First-principles data

compound, symmetry, functional, result
Y6Cu2Ag intermetallic, #71, r²SCAN, 4d orbital population per Y atom (occupied states) 2.1; mean energy of the filled yttrium 4d states measured from the Fermi level -1.27 eV; 3d orbital population per Cu atom (occupied states) 9.7; mean energy of the filled copper 3d states measured from the Fermi level -3.42 eV; 4d orbital population per Ag atom (occupied states) 9.7; mean energy of the filled silver 4d states measured from the Fermi level -5.00 eV
MgV3O13P3, #11, r2SCAN+U, 3d orbital population per V atom (occupied states) 3.1; VBM-referenced center of mass of the occupied V 3d partial DOS -2.64 eV; 3p orbital population per P atom (occupied states) 1.0; VBM-referenced center of mass of the occupied P 3p partial DOS -7.36 eV; 2p orbital population per O atom (occupied states) 5.1; VBM-referenced center of mass of the occupied O 2p partial DOS -5.07 eV
La4MgNi2 intermetallic, #9, r²SCAN, 5d orbital population per La atom (occupied states) 2.5; mean energy of the filled lanthanum 5d states measured from the Fermi level -1.51 eV; 4f orbital population per La atom (occupied states) 0.2; mean energy of the filled lanthanum 4f states measured from the Fermi level -1.36 eV; 3d orbital population per Ni atom (occupied states) 8.8; mean energy of the filled nickel 3d states measured from the Fermi level -2.03 eV
La2Pt4SnGe3, P-4m2, r²SCAN, 4p orbital population per Ge atom (occupied states) 2.8; mean energy of the filled germanium 4p states measured from the Fermi level -3.78 eV
Ti3BiH (titanium bismuth hydride), #221, r²SCAN, 1s orbital population per H atom (occupied states) 1.2; mean energy of the filled hydrogen 1s states measured from the Fermi level -6.78 eV
CuMgRhO4 (copper magnesium rhodium oxide), #74, r2SCAN+U, 3d orbital population per Cu atom (occupied states) 9.2; mean energy of the filled copper 3d states measured from the Fermi level -3.85 eV; 4d orbital population per Rh atom (occupied states) 7.0; mean energy of the filled rhodium 4d states measured from the Fermi level -3.16 eV; 2p orbital population per O atom (occupied states) 5.1; mean energy of the filled oxygen 2p states measured from the Fermi level -3.93 eV
Ca2Rh5InB2 (calcium rhodium indium boride), #127, r²SCAN, 4d orbital population per Rh atom (occupied states) 8.4; mean energy of the filled rhodium 4d states measured from the Fermi level -2.54 eV; 5s orbital population per In atom (occupied states) 1.1; mean energy of the filled indium 5s states measured from the Fermi level -6.27 eV; 5p orbital population per In atom (occupied states) 2.3; mean energy of the filled indium 5p states measured from the Fermi level -2.96 eV
Y2Pd5Zn5 intermetallic, #47, r²SCAN, 4d orbital population per Y atom (occupied states) 2.1; mean energy of the filled yttrium 4d states measured from the Fermi level -2.58 eV; 4d orbital population per Pd atom (occupied states) 9.5; mean energy of the filled palladium 4d states measured from the Fermi level -3.25 eV; 3d orbital population per Zn atom (occupied states) 10; mean energy of the filled zinc 3d states measured from the Fermi level -7.48 eV